{"compound": "TiGaInScO6", "space_group": "No. 146", "system": "keeping the ScInGaCrO6 lattice", "method": "HSE06 hybrid DFT", "net magnetic moment μ [Bohr magnetons per atom]": 0.1}
{"compound": "Pd3Co4", "space_group": "No. 166", "method": "DFT (PBEsol)", "net magnetic moment μ [Bohr magnetons per atom]": 1.1}
{"compound": "Mn3CoFe2", "space_group": "No. 10", "method": "AM05", "net magnetic moment μ [Bohr magnetons per atom]": 0.0}
{"compound": "RuCa2LiO6", "space_group": "No. 87", "system": "uniaxial ε_[110] = +1.6%, ε_⊥ = 0", "method": "r2SCAN meta-GGA", "net magnetic moment μ [Bohr magnetons per atom]": 0.1}